Computed values

compound  symmetry  system  theory  remark  result
Rb2Mg2SbBi  P4mm  Na substituting for Mg, 1 in 8  MS2  doubtful  net spin moment of the cell 0.232 μB; largest spin moment on one atom 0.066 μB
AlPS$_4$  I$\bar{4}$, tetragonal  neutral Al antisite on the P site (Al$_\text{P}$), 30-atom cell  r2SCAN meta-GGA  -  net spin moment of the cell 1.999 μB; largest spin moment on one atom 0.277 μB
SnSi7  Cmm2  neutral Cu interstitial, 24-atom cell  MS2  doubtful  net spin moment of the cell 0.306 μB; largest spin moment on one atom 0.016 μB
zinc-blende AlN  -  Zn substitutional on Al (Zn$_\text{Al}$), 6.25% Zn  DFT (PBE)  -  net spin moment of the cell 0.999 μB; largest spin moment on one atom 0.109 μB
Al2NP  R3m  neutral N vacancy, 28-atom cell  PBEsol+D3(BJ)  doubtful: the moment doesn't fit the electron count, so bands are partly filled on this k-mesh  net spin moment of the cell 0.783 μB; largest spin moment on one atom 0.034 μB
ordered Mg$_{0.5}$Zn$_{0.5}$S$_{0.75}$Se$_{0.25}$  P3m1, trigonal  Sb substitutional on Se (Sb$_\text{Se}$), under +1.6% of biaxial strain in the (0001) plane (on the ordered crystal's own axes), 1 in 4  r2SCAN meta-GGA  doubtful: the moment doesn't fit the electron count, so bands are partly filled on this k-mesh  net spin moment of the cell 0.778 μB; largest spin moment on one atom 0.189 μB
LiLa$_2$FeO$_6$ (lithium lanthanum iron oxide)  R$\bar{3}$, rhombohedral  Co substitutional on Fe (Co$_\text{Fe}$), 1 in 4  DFT (PBEsol)  doubtful: two programs disagree under PBEsol  net spin moment of the cell 7 μB
HfZrTi2O8  Imm2  Al substituting for Ti (site 2 of 2), 25% Al  mBJ  doubtful  net spin moment of the cell 1 μB
ordered W$_{0.25}$Mo$_{0.75}$S$_2$  P$\bar{6}$m2, hexagonal  Re substitutional on Mo (Re$_\text{Mo}$) (site 1 of 2), 11.1% Re  PBE+D3(BJ)  doubtful  net spin moment of the cell 0.432 μB; largest spin moment on one atom 0.178 μB
4H-SiC  P6$_3$mc, hexagonal  neutral C vacancy (V$_\text{C}$) (site 2 of 2), 72-atom cell  r2SCAN meta-GGA  doubtful  net spin moment of the cell 2 μB
ordered ZnGa$_{0.5}$Al$_{1.5}$O$_4$  Cm, monoclinic  neutral Zn vacancy (V$_\text{Zn}$) (site 2 of 2), 28-atom cell  DFT (PBE)  -  net spin moment of the cell 2 μB; largest spin moment on one atom 0.286 μB
InGaSSe  P3m1  neutral Ga vacancy (next to 1 Ga and 3 S), 32-atom cell  PBE+D3  -  net spin moment of the cell 0.999 μB; largest spin moment on one atom 0.075 μB